Relaxed structures from a DFT study of these cases:
- an O vacancy with 2 N in place of 2 O beside it near the interface of amorphous Al2O3 on β-Ga2O3(-201)
- an O vacancy near the interface of amorphous Al2O3 on β-Ga2O3(-201)

They can include metastable forms and reference structures, such as a clean host or a free molecule. Learned potentials proposed many of the starting structures, and made any amorphous part.

A periodic cell (Al48Ga60N2O159, charge +3, net moment 3 μB), relaxed in r2SCAN:
269
Lattice="10.5862 0 0 0.3246 10.5813 0 0 0 25.3893" pbc="T T T"
Ga 5.956 8.682 0.141
Al 0.455 9.91 0.055
Ga 3.676 6.654 0.234
Ga 9.874 2.246 0.382
Ga 7.827 0.141 0.471
Ga 1.685 4.226 0.457
O 3.378 4.852 0.8
O 5.449 6.942 0.789
O 7.602 9.059 1.032
O 0.989 2.656 1.086
O 0.398 5.506 1.072
O 4.751 9.952 1.117
O 9.586 0.464 1.196
O 3.878 1.913 1.247
O 6.2 4.009 1.153
O 8.385 6.132 1.175
O 6.641 1.433 1.262
O 2.605 7.695 1.282
O 10.488 8.485 1.315
O 1.843 10.423 1.323
O 8.82 3.39 1.421
Ga 6.468 5.885 2.029
Ga 4.342 3.765 2.088
Ga 2.081 1.603 2.25
Ga 8.696 8.021 2.203
Ga 3.21 9.273 2.183
Ga 1.043 7.182 2.252
Ga 5.066 0.797 2.436
Ga 7.272 2.904 2.486
Ga 9.388 4.946 2.496
Ga 10.851 10.115 2.652
O 4.941 5.314 3.119
O 2.768 3.219 3.165
O 7.125 7.364 3.163
O 3.321 0.391 3.312
O 5.513 2.53 3.341
O 9.907 6.715 3.265
O 7.669 4.64 3.367
O 2.082 6.036 3.436
O 4.292 8.194 3.43
O 1.501 8.834 3.418
O 0.635 1.08 3.507
O 9.263 9.45 3.463
O 6.464 10.263 3.518
O 8.33 1.774 3.607
O 10.531 3.933 3.585
Ga 3.794 6.5 3.963
Ga 5.995 8.541 4.022
Ga 1.67 4.364 4.078
Ga 7.802 0.11 4.166
Ga 10.014 2.27 4.162
Ga 9.786 6.884 5.135
Ga 3.219 0.536 5.165
Ga 5.407 2.66 5.198
Ga 7.584 4.773 5.217
Ga 1.413 8.963 5.256
O 4.917 0.977 5.743
O 9.287 5.216 5.744
O 7.097 3.092 5.782
O 0.872 7.294 5.763
O 3.09 9.454 5.781
O 1.519 4.5 5.949
O 6.436 5.979 5.941
O 3.691 6.617 5.875
O 8.641 8.058 5.949
O 5.888 8.728 5.911
O 7.721 0.277 6.013
O 2.097 1.726 5.996
O 9.894 2.399 6.017
O 4.259 3.854 5.96
O 10.828 10.175 6.006
Ga 4.887 5.403 6.938
Ga 7.091 7.489 6.949
Ga 4.135 8.365 6.945
Ga 0.527 1.153 6.99
Ga 8.142 2.041 7.034
Ga 2.71 3.277 6.975
Ga 10.313 4.162 6.994
Ga 1.933 6.245 6.959
Ga 9.265 9.591 6.974
Ga 6.289 10.492 6.969
O 9.355 0.799 8.048
O 6.582 1.444 8.044
O 0.949 2.921 8.009
O 8.768 3.582 8.049
O 3.142 5.041 8.003
O 0.386 5.671 8.025
O 5.316 7.146 7.978
O 2.562 7.793 7.969
O 7.515 9.227 7.97
O 4.758 9.914 8.012
O 5.932 4.37 8.231
O 8.107 6.437 8.248
O 1.549 0.101 8.259
O 3.746 2.242 8.255
O 10.272 8.554 8.261
Ga 3.259 0.54 8.726
Ga 1.403 8.974 8.744
Ga 5.452 2.691 8.756
Ga 7.619 4.772 8.843
Ga 9.808 6.858 8.794
Ga 0.813 3.103 9.839
Ga 5.226 7.271 9.831
Ga 7.438 9.362 9.803
Ga 9.258 0.969 9.89
Ga 3.03 5.193 9.856
O 6.909 7.711 10.444
O 0.372 1.429 10.508
O 2.503 3.518 10.459
O 4.707 5.63 10.481
O 9.072 9.885 10.521
N 5.955 0.022 10.611
O 3.144 0.702 10.626
O 5.385 2.852 10.646
O 10.257 4.295 10.638
O 4.033 8.453 10.598
O 1.279 9.116 10.619
O 8.142 2.201 10.684
O 7.5 4.902 10.735
O 1.855 6.372 10.653
O 9.688 7.03 10.674
Ga 3.662 2.481 11.535
Ga 4.691 9.985 11.543
Ga 1.413 0.242 11.566
Ga 6.565 1.603 11.646
Ga 2.487 7.894 11.616
Ga 8.754 3.707 11.718
Ga 0.302 5.807 11.67
Ga 7.93 6.668 11.706
Ga 10.119 8.766 11.683
Ga 5.763 4.579 11.763
O 2.878 9.636 12.639
O 4.829 1.273 12.676
O 4.173 3.995 12.678
O 6.37 6.12 12.746
O 8.57 8.186 12.733
O 10.816 10.313 12.697
O 9.151 5.442 12.778
O 0.683 7.577 12.784
O 5.7 8.988 12.839
N 7.6 0.53 12.892
O 2.313 1.778 12.913
O 9.887 2.647 12.866
O 6.991 3.305 12.924
O 1.362 4.735 12.853
O 3.467 6.926 12.951
Ga 9.348 0.979 13.391
Ga 1.004 3.038 13.362
Ga 3.026 5.224 13.445
Ga 5.175 7.339 13.406
Ga 7.394 9.399 13.412
Al 3.818 1.299 14.073
Al 2.626 9.724 14.403
Al 9.152 5.573 14.569
Al 0.458 7.729 14.573
Al 6.982 3.489 14.723
O 4.246 10.269 14.85
O 10.748 6.072 15.119
O 1.263 0.326 15.215
O 9.206 1.206 15.231
O 0.909 3.02 15.198
O 8.672 3.975 15.157
O 5.636 4.606 15.202
O 2.034 8.28 15.175
O 2.9 5.157 15.263
O 7.961 6.711 15.289
O 5.276 7.463 15.27
O 7.187 9.588 15.269
O 3.507 2.378 15.412
O 9.882 8.854 15.45
Al 6.344 6.162 15.903
Al 9.901 2.871 16.017
Al 1.871 1.783 16.121
Al 4.027 3.978 16.094
Al 5.41 9.113 16.093
Al 7.047 0.574 16.247
O 6.915 2.367 16.163
Al 10.437 10.487 16.209
Al 1.374 5.234 16.405
Al 8.406 8.167 16.373
O 5.481 0.115 17.016
Al 2.225 8.389 16.965
O 10.534 4.242 17.135
O 0.096 1.53 17.177
O 3.845 9.078 17.226
O 6.728 8.109 17.308
O 8.643 10.553 17.328
O 2.576 4.205 17.405
O 6.836 5.295 17.355
O 1.472 6.828 17.354
O 0.93 9.554 17.491
O 2.553 1.08 17.638
O 4.966 3.584 17.667
O 9.273 7.165 17.694
Al 6.76 3.423 17.844
Al 3.997 0.127 17.947
Al 8.182 5.861 18.327
Al 1.008 0.514 18.351
Al 3.692 4.141 18.734
O 8.429 4.076 18.688
Al 0.309 7.329 18.682
Al 10.201 4.03 18.844
Al 7.722 0.485 18.954
O 6.62 1.915 18.966
Al 6.582 8.208 19.103
O 10.584 5.706 19.552
O 4.371 0.438 19.663
O 4.084 5.571 19.662
O 7.473 6.735 19.698
O 1.987 7.881 19.653
O 4.864 8.331 19.684
O 0.434 2.826 19.843
O 7.483 9.575 19.757
O 10.195 8.591 19.943
O 1.087 0.123 19.995
O 9.091 0.63 19.992
O 3.434 2.924 19.985
Al 3.534 7.182 20.133
Al 5.199 2.088 20.229
Al 1.903 3.043 20.837
Al 4.416 9.707 20.808
O 5.792 3.711 20.909
Al 1.225 9.089 20.944
Al 10.513 1.244 20.999
Al 8.95 9.615 21.011
Al 4.981 5.284 21.318
Al 0.267 5.763 21.317
Al 7.937 6.458 21.402
O 1.619 4.638 21.664
O 9.184 5.196 21.821
O 4.043 6.854 21.801
O 2.904 9.407 21.774
O 5.409 1.462 21.916
O 8.616 8.008 21.932
O 1.528 1.795 21.97
O 0.817 7.324 21.963
O 10.56 10.184 21.968
O 6.356 6.226 22.058
O 5.538 9.295 22.083
O 9.459 2.176 22.251
O 8.102 10.548 22.366
Al 5.582 3.111 22.746
O 4.25 4.365 22.717
Al 6.108 0.068 22.777
Al 5.446 7.623 22.842
Al 8.854 3.707 22.923
Al 2.624 4.739 23.174
Al 9.221 0.641 23.299
O 7.155 3.677 23.479
Al 3.086 9.391 23.587
Al 1.716 1.704 23.71
Al 0.948 7.351 23.728
Al 8.607 8.253 23.73
O 6.897 7.93 23.989
O 3.033 0.513 24.106
O 2.039 3.393 24.152
O 2.166 6.126 24.18
O 9.843 7.003 24.232
O 4.247 8.138 24.194
O 1.496 8.934 24.247
O 0.213 1.009 24.372
O 5.248 2.375 24.382
O 9.733 4.129 24.405
O 9.393 9.701 24.425
O 6.153 10.466 24.513
O 8.243 1.653 24.688
Al 4.46 0.948 25.172
Al 6.781 2.856 25.152
Al 9.571 5.627 25.316

A periodic cell (Al48Ga60N2O159, charge +1, net moment 1 μB), relaxed in r2SCAN:
269
Lattice="10.5862 0 0 0.3246 10.5813 0 0 0 25.3893" pbc="T T T"
Al 0.458 9.906 0.041
Ga 5.966 8.671 0.131
Ga 3.674 6.652 0.223
Ga 7.83 0.132 0.445
Ga 9.874 2.244 0.362
Ga 1.688 4.229 0.441
O 3.377 4.849 0.819
O 5.444 6.937 0.795
O 7.597 9.066 1.047
O 0.988 2.661 1.085
O 0.395 5.506 1.076
O 4.758 9.948 1.112
O 9.589 0.46 1.191
O 3.88 1.905 1.242
O 6.204 4.005 1.155
O 8.385 6.128 1.175
O 6.645 1.427 1.265
O 2.609 7.688 1.291
O 10.489 8.484 1.32
O 1.847 10.421 1.322
O 8.826 3.38 1.43
Ga 6.462 5.884 2.029
Ga 4.342 3.762 2.091
Ga 2.081 1.602 2.239
Ga 8.694 8.021 2.198
Ga 3.214 9.271 2.177
Ga 1.043 7.181 2.254
Ga 5.071 0.793 2.427
Ga 7.275 2.899 2.483
Ga 9.39 4.943 2.49
Ga 10.849 10.114 2.642
O 4.943 5.308 3.133
O 2.769 3.211 3.172
O 7.125 7.361 3.169
O 3.322 0.39 3.31
O 5.512 2.529 3.342
O 9.904 6.716 3.267
O 7.67 4.639 3.366
O 2.081 6.034 3.44
O 4.293 8.192 3.431
O 1.498 8.836 3.42
O 0.635 1.08 3.502
O 9.264 9.45 3.466
O 6.462 10.263 3.524
O 8.329 1.771 3.611
O 10.532 3.933 3.587
Ga 3.794 6.498 3.967
Ga 5.995 8.54 4.025
Ga 1.671 4.361 4.083
Ga 7.802 0.107 4.169
Ga 10.014 2.27 4.161
Ga 9.775 6.898 5.136
Ga 3.21 0.546 5.163
Ga 5.398 2.67 5.2
Ga 7.575 4.784 5.216
Ga 1.401 8.975 5.26
O 4.909 0.985 5.739
O 9.28 5.226 5.739
O 7.091 3.1 5.777
O 0.866 7.301 5.756
O 3.083 9.461 5.775
O 6.427 5.988 5.946
O 3.683 6.626 5.879
O 8.629 8.075 5.946
O 5.878 8.735 5.912
O 7.711 0.287 6.013
O 2.089 1.738 5.995
O 9.887 2.412 6.014
O 4.248 3.866 5.958
O 1.514 4.509 5.951
O 10.812 10.191 5.998
Ga 0.515 1.164 6.997
Ga 8.131 2.053 7.04
Ga 2.706 3.285 6.988
Ga 10.305 4.174 6.996
Ga 4.878 5.41 6.952
Ga 1.922 6.259 6.966
Ga 7.081 7.504 6.958
Ga 4.123 8.377 6.952
Ga 9.255 9.606 6.987
Ga 6.279 10.505 6.976
O 9.346 0.818 8.048
O 6.571 1.458 8.04
O 0.941 2.934 8.008
O 8.756 3.598 8.045
O 3.131 5.055 8.007
O 0.373 5.685 8.023
O 5.303 7.157 7.982
O 2.548 7.809 7.971
O 7.5 9.243 7.974
O 4.744 9.927 8.009
O 1.544 0.101 8.239
O 5.926 4.365 8.225
O 8.109 6.447 8.229
O 10.281 8.551 8.234
O 3.751 2.245 8.252
Ga 3.243 0.55 8.74
Ga 5.452 2.692 8.802
Ga 7.607 4.792 8.846
Ga 9.8 6.873 8.811
Ga 1.393 8.988 8.773
Ga 0.795 3.121 9.846
Ga 5.208 7.293 9.845
Ga 7.427 9.388 9.82
Ga 9.243 0.981 9.908
Ga 3.015 5.215 9.87
O 2.492 3.531 10.44
O 6.901 7.722 10.416
O 0.367 1.441 10.484
O 4.699 5.641 10.468
O 9.093 9.871 10.454
O 3.117 0.702 10.619
O 10.238 4.316 10.632
O 4.015 8.476 10.606
O 1.265 9.141 10.637
N 5.975 0.044 10.666
O 8.12 2.185 10.722
O 5.382 2.853 10.669
O 7.497 4.935 10.717
O 1.839 6.396 10.661
O 9.679 7.053 10.68
Ga 3.643 2.497 11.535
Ga 1.376 0.286 11.624
Ga 2.464 7.925 11.639
Ga 4.68 10.019 11.556
Ga 8.721 3.726 11.716
Ga 0.279 5.829 11.684
Ga 7.909 6.712 11.721
Ga 10.089 8.808 11.709
Ga 6.582 1.576 11.786
Ga 5.756 4.59 11.772
O 4.73 1.285 12.645
O 4.142 4.022 12.663
O 6.344 6.16 12.722
O 8.515 8.264 12.7
O 2.836 9.645 12.666
O 10.727 10.377 12.675
O 1.342 4.739 12.846
O 9.144 5.481 12.774
O 0.664 7.606 12.806
O 5.681 9.011 12.841
O 2.249 1.787 12.881
O 9.841 2.658 12.858
O 6.978 3.417 12.881
O 3.453 6.939 12.954
N 7.376 0.741 13.314
Ga 9.203 1.003 13.403
Ga 0.953 3.04 13.363
Ga 5.163 7.369 13.417
Ga 7.37 9.515 13.42
Ga 3.003 5.235 13.454
Al 3.784 1.274 14.08
Al 2.652 9.694 14.446
Al 9.157 5.554 14.569
Al 0.478 7.722 14.609
Al 6.998 3.417 14.696
O 4.266 10.256 14.847
O 8.684 3.948 15.13
O 10.756 6.055 15.114
O 1.302 0.33 15.198
O 0.92 3.035 15.196
O 5.639 4.548 15.176
O 2.059 8.255 15.218
O 9.287 1.222 15.264
O 2.901 5.163 15.272
O 7.956 6.67 15.275
O 5.269 7.414 15.281
O 7.233 9.427 15.318
O 3.497 2.382 15.392
O 9.906 8.839 15.459
Al 6.345 6.099 15.865
Al 9.916 2.859 16.02
Al 7.102 0.553 16.113
Al 1.869 1.782 16.122
Al 4.028 3.966 16.084
Al 5.472 9.043 16.149
O 6.953 2.363 16.186
Al 10.458 10.479 16.224
Al 8.379 8.161 16.335
Al 1.365 5.24 16.425
O 5.529 0.108 16.96
Al 2.243 8.374 17.031
O 10.528 4.241 17.132
O 0.162 1.552 17.187
O 3.882 9.065 17.241
O 6.823 5.258 17.334
O 6.704 8.066 17.334
O 8.664 10.556 17.281
O 2.58 4.214 17.414
O 1.424 6.832 17.371
O 0.98 9.586 17.466
O 2.605 1.086 17.622
O 4.962 3.558 17.653
O 9.231 7.142 17.668
Al 6.764 3.38 17.815
Al 4.052 0.134 17.91
Al 1.058 0.517 18.346
Al 8.16 5.837 18.306
Al 3.705 4.127 18.733
O 8.426 4.059 18.676
Al 0.225 7.354 18.703
Al 10.198 4.026 18.842
Al 7.756 0.48 18.92
O 6.619 1.9 18.962
Al 6.608 8.186 19.115
O 10.585 5.684 19.544
O 4.402 0.418 19.645
O 2.077 7.901 19.611
O 4.116 5.55 19.669
O 7.47 6.694 19.699
O 4.905 8.305 19.707
O 7.523 9.556 19.721
O 0.441 2.835 19.845
O 10.261 8.551 19.913
O 1.136 0.156 19.99
O 9.101 0.658 19.965
O 3.452 2.91 19.986
Al 3.57 7.166 20.138
Al 5.228 2.064 20.221
Al 1.912 3.03 20.827
Al 1.21 9.069 20.846
Al 4.417 9.692 20.791
O 5.81 3.69 20.923
Al 9.042 9.545 20.915
Al 10.505 1.235 20.958
Al 5.004 5.266 21.323
Al 0.28 5.763 21.299
Al 7.96 6.441 21.397
O 1.635 4.625 21.656
O 9.2 5.173 21.825
O 4.062 6.829 21.814
O 2.91 9.395 21.756
O 5.435 1.442 21.918
O 8.623 7.975 21.928
O 10.586 10.179 21.945
O 1.539 1.797 21.97
O 0.874 7.274 21.98
O 6.377 6.207 22.068
O 5.536 9.284 22.082
O 9.475 2.166 22.26
O 8.133 10.488 22.345
Al 5.595 3.093 22.74
O 4.263 4.35 22.724
Al 6.144 0.037 22.754
Al 5.464 7.611 22.837
Al 8.869 3.692 22.919
Al 2.633 4.734 23.16
Al 9.243 0.606 23.251
O 7.166 3.667 23.483
Al 3.086 9.381 23.555
Al 1.722 1.696 23.698
Al 0.962 7.337 23.72
Al 8.608 8.26 23.685
O 6.9 7.93 23.997
O 3.038 0.502 24.101
O 2.048 3.387 24.15
O 2.178 6.105 24.206
O 9.851 7.009 24.236
O 4.25 8.131 24.192
O 1.509 8.919 24.255
O 0.224 0.997 24.372
O 5.249 2.374 24.385
O 9.735 4.122 24.418
O 9.401 9.693 24.424
O 6.175 10.467 24.503
O 8.247 1.648 24.687
Al 6.787 2.848 25.145
Al 4.468 0.938 25.156
Al 9.573 5.635 25.309

A periodic cell (Al48Ga60N2O159, charge +2, net moment 2 μB), relaxed in r2SCAN:
269
Lattice="10.5862 0 0 0.3246 10.5813 0 0 0 25.3893" pbc="T T T"
Al 0.45 9.931 0.031
Ga 5.963 8.677 0.134
Ga 3.673 6.652 0.215
Ga 7.822 0.138 0.423
Ga 9.875 2.248 0.351
Ga 1.683 4.229 0.446
O 3.373 4.851 0.815
O 5.441 6.938 0.786
O 7.599 9.07 1.041
O 0.98 2.665 1.09
O 0.391 5.509 1.074
O 4.758 9.945 1.103
O 9.585 0.464 1.181
O 3.879 1.904 1.236
O 6.204 4.01 1.156
O 8.381 6.127 1.165
O 6.649 1.426 1.263
O 2.606 7.686 1.282
O 10.482 8.486 1.31
O 1.844 10.423 1.312
O 8.815 3.378 1.412
Ga 6.458 5.877 2.01
Ga 4.342 3.753 2.073
Ga 2.078 1.592 2.226
Ga 1.036 7.176 2.233
Ga 8.69 8.017 2.185
Ga 3.211 9.268 2.158
Ga 5.072 0.783 2.408
Ga 7.273 2.889 2.474
Ga 9.383 4.936 2.473
Ga 10.843 10.104 2.629
O 4.944 5.297 3.12
O 2.771 3.199 3.158
O 7.124 7.349 3.156
O 3.323 0.376 3.294
O 5.512 2.513 3.329
O 9.899 6.705 3.256
O 7.671 4.622 3.36
O 2.07 6.029 3.425
O 4.286 8.188 3.42
O 1.494 8.824 3.404
O 0.633 1.065 3.491
O 9.262 9.437 3.463
O 6.453 10.254 3.519
O 8.322 1.763 3.61
O 10.519 3.925 3.578
Ga 3.789 6.488 3.927
Ga 1.664 4.349 4.045
Ga 5.991 8.528 4
Ga 7.797 0.095 4.149
Ga 10.012 2.254 4.138
Ga 3.212 0.513 5.14
Ga 9.774 6.868 5.117
Ga 5.399 2.632 5.176
Ga 7.577 4.75 5.199
Ga 1.403 8.945 5.235
O 4.904 0.956 5.742
O 9.275 5.201 5.743
O 7.081 3.074 5.785
O 3.683 6.6 5.846
O 0.86 7.278 5.755
O 3.08 9.435 5.771
O 2.075 1.704 5.947
O 4.249 3.828 5.931
O 1.509 4.48 5.917
O 6.43 5.958 5.924
O 8.633 8.043 5.942
O 5.881 8.709 5.896
O 7.7 0.255 6.002
O 9.88 2.375 5.997
O 10.815 10.155 5.984
Ga 2.69 3.246 6.928
Ga 4.871 5.384 6.898
Ga 1.931 6.217 6.924
Ga 7.079 7.473 6.929
Ga 4.131 8.342 6.918
Ga 0.523 1.125 6.964
Ga 8.129 2.006 7.017
Ga 10.309 4.124 6.964
Ga 9.256 9.576 6.964
Ga 6.28 10.465 6.963
O 9.332 0.759 8.019
O 0.939 2.888 7.97
O 8.765 3.54 8.04
O 3.135 5.013 7.958
O 0.393 5.624 8.007
O 5.308 7.123 7.954
O 2.575 7.752 7.96
O 7.5 9.208 7.978
O 4.762 9.873 8.015
O 6.564 1.42 8.052
O 1.56 0.061 8.214
O 3.711 2.195 8.19
O 5.91 4.348 8.192
O 8.108 6.411 8.206
O 10.289 8.518 8.219
Ga 3.261 0.5 8.725
Ga 5.394 2.675 8.687
Ga 9.814 6.826 8.733
Ga 1.415 8.941 8.717
Ga 7.605 4.746 8.777
Ga 0.819 3.038 9.81
Ga 3 5.162 9.806
Ga 5.209 7.262 9.802
Ga 7.447 9.302 9.823
Ga 9.255 0.871 9.872
O 0.36 1.353 10.391
O 2.503 3.491 10.395
O 4.681 5.609 10.416
O 6.912 7.637 10.394
O 9.112 9.772 10.443
O 3.196 0.643 10.602
O 5.285 2.811 10.579
O 1.856 6.346 10.632
O 9.707 6.952 10.616
O 1.329 9.075 10.59
O 10.258 4.184 10.674
O 7.497 4.833 10.66
O 4.098 8.42 10.688
O 8.123 2.034 10.751
N 6.352 10.513 10.781
Ga 1.454 0.268 11.514
Ga 6.438 1.666 11.543
Ga 3.538 2.429 11.62
Ga 5.708 4.564 11.649
Ga 0.299 5.761 11.63
Ga 7.937 6.558 11.6
Ga 2.494 7.866 11.62
Ga 10.162 8.695 11.614
Ga 8.744 3.586 11.711
Ga 4.724 9.954 11.703
O 2.013 1.827 12.625
O 4.162 3.968 12.642
O 8.615 8.101 12.602
O 2.943 9.624 12.644
O 10.811 10.235 12.553
O 4.755 1.198 12.705
O 6.952 3.245 12.706
O 9.134 5.365 12.731
O 6.346 6.062 12.691
O 1.341 4.762 12.849
O 0.703 7.547 12.783
O 9.811 2.502 12.935
O 3.434 6.868 12.961
O 5.852 8.872 12.967
Ga 0.906 3.106 13.361
Ga 5.121 7.255 13.424
Ga 3.017 5.161 13.459
Ga 10.053 0.866 13.752
Ga 7.474 8.541 13.865
Al 2.728 9.779 14.392
Al 4.574 1.236 14.493
Al 6.871 3.452 14.503
Al 9.118 5.543 14.529
Al 0.522 7.686 14.609
O 1.157 0.392 14.936
N 6.286 1.756 14.943
O 4.349 10.195 14.958
O 8.516 3.963 15.068
O 10.717 6.023 15.117
O 7.897 6.812 15.079
O 9.037 0.923 15.229
O 0.696 2.986 15.207
O 5.626 4.585 15.175
O 2.094 8.334 15.178
O 3.458 2.362 15.337
O 2.856 5.096 15.264
O 5.306 7.42 15.301
O 7.27 9.493 15.37
O 9.919 8.784 15.457
Al 6.389 6.105 15.89
Al 1.798 1.782 16.004
Al 7.285 0.691 16.133
Al 4.025 3.938 16.098
Al 9.598 2.846 16.239
Al 5.487 9.087 16.201
Al 10.354 10.36 16.361
Al 1.328 5.197 16.451
Al 8.424 8.411 16.632
O 7.942 2.306 17.031
Al 2.297 8.357 16.994
O 5.604 0.163 17.064
O 0.081 1.427 17.112
O 10.445 4.223 17.205
O 6.98 5.287 17.314
O 1.453 6.825 17.334
O 3.913 9.078 17.277
O 8.694 10.226 17.323
O 2.616 4.198 17.422
O 6.706 8.104 17.387
O 1.025 9.553 17.444
O 2.571 1.061 17.5
O 5.079 3.578 17.645
O 9.272 7.204 17.72
Al 4.055 0.176 17.933
Al 6.945 3.421 18.084
Al 1.063 0.514 18.316
Al 8.185 5.947 18.391
Al 3.78 4.141 18.725
Al 0.319 7.396 18.745
Al 7.728 0.546 18.924
Al 10.183 4.102 18.945
O 8.422 4.25 18.985
O 6.577 1.926 19.15
Al 6.566 8.259 19.174
O 10.663 5.741 19.575
O 2.058 7.902 19.607
O 4.327 0.457 19.671
O 4.143 5.58 19.659
O 7.441 6.793 19.741
O 4.866 8.353 19.726
O 7.502 9.623 19.744
O 0.453 2.858 19.84
O 9.124 0.696 19.906
O 10.267 8.593 19.918
O 1.152 0.176 19.965
O 3.455 2.943 19.979
Al 3.561 7.183 20.142
Al 5.174 2.083 20.291
Al 1.918 3.068 20.828
Al 4.378 9.73 20.817
Al 10.51 1.27 20.934
Al 1.199 9.105 20.869
Al 9.035 9.589 20.908
O 5.784 3.724 20.957
Al 4.998 5.299 21.349
Al 0.295 5.811 21.335
Al 7.956 6.483 21.425
O 1.638 4.654 21.672
O 9.212 5.224 21.842
O 4.053 6.855 21.814
O 2.882 9.416 21.772
O 8.625 8.021 21.939
O 10.58 10.228 21.927
O 5.377 1.471 21.971
O 1.552 1.819 21.957
O 0.881 7.326 21.998
O 6.372 6.236 22.088
O 5.519 9.315 22.088
O 9.481 2.203 22.24
O 8.125 10.551 22.318
Al 6.14 0.065 22.756
Al 5.587 3.131 22.77
O 4.262 4.393 22.759
Al 5.456 7.641 22.844
Al 8.872 3.722 22.911
Al 9.236 0.645 23.236
Al 2.626 4.751 23.18
O 7.174 3.695 23.488
Al 3.082 9.4 23.57
Al 1.723 1.711 23.686
Al 0.962 7.364 23.739
Al 8.608 8.275 23.697
O 6.897 7.956 23.997
O 3.042 0.522 24.099
O 2.043 3.397 24.154
O 2.172 6.125 24.215
O 9.85 7.027 24.241
O 4.246 8.149 24.195
O 1.505 8.946 24.264
O 0.222 1.018 24.36
O 5.257 2.408 24.408
O 9.743 4.135 24.411
O 9.394 9.719 24.407
O 6.188 10.491 24.507
O 8.25 1.664 24.676
Al 4.476 0.962 25.145
Al 6.807 2.869 25.147
Al 9.573 5.644 25.301
